{"compound": "TiHfN₂", "space_group": "P4/mmm", "system": "under +1.2% shear between [100] and [001]", "method": "PET-OMAD-S (machine-learned potential)", "energy relative to the unstrained structure [meV/atom]": 0.582, "shear stress [GPa]": 1.471}
{"compound": "SnAl₂SrO₆", "space_group": "R32", "method": "SCAN", "remark": "doubtful: it includes the strain energy of another functional's geometry", "E_form [eV/atom]": -2.76}
{"compound": "Ga₂CaP₂", "space_group": "R-3m", "method": "GGA-PBE", "volume per atom [Å3/atom]": 21.5}
{"compound": "GeGa2Te4", "space_group": "I-4m2", "method": "PET-OMAD-S (machine-learned potential)", "lowest Γ-point phonon frequency excluding acoustic modes (imaginary reported as negative) [cm⁻¹]": -66.85}
{"compound": "Ge₇C", "space_group": "C2/m", "system": "under biaxial strain of +1.5% in the (001) plane", "method": "optB88-vdW", "calculated band gap [eV]": 0.00}
{"compound": "Cs2RbAsBr6", "space_group": "Fm-3m", "system": "+0.5% biaxial strain in the (001) plane", "method": "GGA-PBEsol", "electron effective mass [m₀]": 0.46}
{"compound": "PbSnSSe", "system": "atomically thin sheet, +0.75% in-plane biaxial strain", "method": "HSE06@PBE", "calculated band gap [eV]": 1.72}
{"compound": "Cu₄Ni₂Co", "space_group": "Imm2", "system": "uniaxially strained by +2.25% along [010], zero transverse strain", "method": "GGA-PBE", "net magnetization [μB/atom]": 0.33}
{"compound": "NiRuSi₂", "space_group": "P2₁", "system": "-3.6% equibiaxial strain in (001), other strain components zero", "method": "GGA-PBEsol", "direction-averaged in-plane stress σip (positive for tension) [GPa]": -24.04}
{"compound": "InGaO3", "space_group": "Cm", "system": "-3% biaxial strain in the (100) plane", "method": "MACE-MPA-0 (machine-learned potential)", "energy relative to the unstrained structure [meV/atom]": 10.74, "direction-averaged in-plane stress σip (positive for tension) [GPa]": -4.504}
{"compound": "tetragonal Ruddlesden-Popper Hf₂Sr₃O₇", "system": "at 10 gigapascals", "method": "GGA-PBE", "volume change [%]": -6.191}
{"compound": "NbTaAlYO₈", "space_group": "P2", "system": "+2% strain applied along the [010] axis", "method": "SevenNet-0 (machine-learned potential)", "energy relative to the unstrained structure [meV/atom]": 1.790, "σ_uniaxial (tensile > 0) [GPa]": 2.402}
{"compound": "Ga₂AgLiO₄", "space_group": "P3m1", "system": "+2.4% strain applied along the [0001] axis", "method": "GGA-PBEsol", "calculated band gap [eV]": 0.00}
{"compound": "Al₂In", "space_group": "I4/mmm", "system": "at 4 gigapascals", "method": "revPBE", "volume per atom [Å3/atom]": 19.2}
{"compound": "GaSc₃O₆", "space_group": "R32", "system": "R32 configuration, 50% heteroatomic pairs", "method": "MACE-MPA-0 (machine-learned potential)", "E_form [eV/atom]": -3.22}
{"compound": "Sn₂Cu₇Ag₂Sb", "space_group": "P3m1", "method": "SevenNet-l3i5 (machine-learned potential)", "remark": "without LO-TO splitting", "highest optical phonon frequency at Γ [cm⁻¹]": 167}
{"compound": "YCo4Ni", "space_group": "P-6m2", "method": "GGA-PBE", "volume per atom [Å3/atom]": 13.7}
{"compound": "GeC", "space_group": "R-3m", "system": "on the lattice of SiC", "method": "GGA-PBE", "mean nearest-neighbour distance [Å]": 1.731, "mean Ge-site bond distance (CN = 3) [Å]": 1.929}
{"compound": "rock-salt CaO", "system": "under biaxial strain of +3% in the (001) plane", "method": "rigid-ion Morse (force field)", "energy relative to the unstrained structure [meV/atom]": 19.78, "direction-averaged in-plane stress σip (positive for tension) [GPa]": 7.075}
{"compound": "AlCu₂Ag", "space_group": "Imm2", "method": "GGA-PBE", "density of states N(E) averaged over approximately EF ± 0.4 eV [states/eV per atom]": 0.283}
{"compound": "In₅P₂As₃", "space_group": "Imm2", "system": "under biaxial strain of +1.5% in the (010) plane", "method": "GGA-PBEsol", "energy relative to the unstrained structure [meV/atom]": 3.809, "direction-averaged in-plane stress σip (positive for tension) [GPa]": 1.684}
{"compound": "Y2Bi2AsCl", "space_group": "P3m1", "system": "on the lattice of Y2Bi2PCl", "method": "r2SCAN+rVV10", "density of states N(E) averaged over approximately EF ± 0.4 eV [states/eV per atom]": 0.637}
{"compound": "LiMgF₃", "space_group": "Pm-3m", "method": "PET-MAD-S 1.6 (machine-learned potential)", "E_form [eV/atom]": -3.36}
{"compound": "AgYS2", "space_group": "R-3m", "method": "GGA-PBEsol", "volume per atom [Å3/atom]": 20.3}